Crystal  Symmetry  Case  Theory  Remark  Result
ZrP2S7 (111)  Fddd  top layer 2 S, then S, P and 2 S, from the bulk band edges  r2SCAN+rVV10  -  electron affinity (EA) 4.54 eV
anti-ThCr2Si2-type Gd2BiO2 (001)  -  top layer Bi, then Gd and, on the other side, top layer Gd, then 2 O  DFT-r2SCAN  -  surface energy γ̄ (mean of top and bottom surfaces) 1.28 J/m2; mean direction-averaged surface stress (tensile positive) 0.0 N/m
sphalerite (ZnS)  -  Na-for-Zn substitution adjacent to a Na-for-Zn substitution (Na_{Zn}–Na_{Zn})  DFT-r2SCAN  -  E(2−/0) - E_VBM 0.50 eV
Mg2RhPd  Fm-3m  neutral vacancy on the Mg sublattice (V_{Mg}), magnesium chemical potential at its upper limit  DFT-r2SCAN  -  formation energy E_f 3.35 eV
wurtzite AlN  P63mc  Al on N's site  r2SCAN with HSE06 band edges  -  ZPL energy for hole capture by the +3 charge state 2.80 eV; relaxation energy for hole capture in charge state +3 0.98 eV; mean phonon energy ħω for hole capture at q = +3 62 meV; classical activation barrier to radiationless hole capture at a centre of charge +3 0.85 eV; emission peak energy for radiative hole capture in charge state +3 1.82 eV; emission FWHM at 300 K for hole capture in charge state +3 0.64 eV
γ-Si3N4  Fd-3m  Cr on Si's site, site 8a at 0.12 0.12 0.12, in the growth that favours it most  r2SCAN with HSE06 band edges  -  formation energy for EF in the middle of the band gap 2.18 eV
BaHgSe2  Pmc21  Mn-for-Hg substitution (Mn_{Hg}), 2b site (0.5, 0.14, 0.51)  r2SCAN+rVV10 with HSE06 band edges  -  number of unpaired electrons per defect of charge +1 4; number of unpaired electrons per defect of charge 0 5
Cu4NiSi2S7  P1  (102) surface, ending in Cu2.5NiSi2 (out of Cu4NiSi2) over 7 S, from the bulk band edges  DFT-r2SCAN  -  electron affinity (EA) 4.62 eV
corundum (Al2O3)  -  Mg-for-Al substitution adjacent to Cu at an interstitial site (Mg_{Al}–Cu_{i})  DFT-HSE06  Mg_Al–Cu_i can rearrange into a lower defect  M_tot (q = +1) 1 Bohr magnetons; M_tot (q = 0) 0 Bohr magnetons
CoBO3  R-3c  Al-for-B substitution (Al_{B}), at the chemical potentials of the host's decomposition phases  r2SCAN with HSE06 band edges  -  formation energy for EF in the middle of the band gap 1.82 eV
tetragonal perovskite SrSnO3 (100)  -  top layer O, then SrSnO  DFT-r2SCAN  -  occupied surface-state level above the bulk VBM 0.44 eV; lowest empty surface level below the bottom of the conduction band 0.20 eV; isotropic surface stress f (tensile positive) 0.8 N/m
K2Pb(OH)6  R-3  (11-20) surface, ending in half a plane of H over O, half a plane of H and O  DFT-r2SCAN  -  outward displacement of the outermost H atoms relative to the slab centre 0.24 Å
rhombohedral YOF  R-3m  interstitial Ru  r2SCAN with HSE06 band edges  -  emission FWHM at 300 K for hole capture in charge state +1 0.75 eV
AlVO4  P-1  H at an interstitial site (H_{i})  r2SCAN with HSE06 band edges  -  ZPL energy for hole capture by the 0 charge state 3.26 eV; relaxation energy for hole capture in charge state 0 1.07 eV; mean phonon energy ħω for hole capture at q = 0 85 meV; lower limit on the Huang–Rhys factor for hole capture by a center of charge 0 12.6; classical activation barrier to radiationless hole capture at a centre of charge 0 1.13 eV; emission peak energy for radiative hole capture in charge state 0 2.20 eV
Ge4SiS6 (100)  Cc  top layer S, then Ge, from the bulk band edges  r2SCAN+rVV10  -  electron affinity (EA) 3.99 eV
Hf2Ru3Sb2  R3m  (01-15) surface, ending in Ru over Hf and Ru, from the bulk band edges  DFT-HSE06  -  electron affinity (EA) 2.73 eV